First-principles data

At the WC level, Ni3AuBi8 (space group R-3, no. 148) shows a D(E) averaged from about 0.4 eV below to about 0.4 eV above E_F of 0.504 states/eV per atom.
According to DFT-r2SCAN, V3Au2 (space group I4/mmm, no. 139) has a D(E) averaged from about 0.2 eV below to about 0.2 eV above E_F of 0.754 states/eV per atom.